* ZnPbTe2 (No. 187): HSE06@PBE calculated energy band gap 0.67 eV
* PdLu4Ge8 (No. 25), external pressure of 5 GPa: MS2 calculated energy band gap 0.00 eV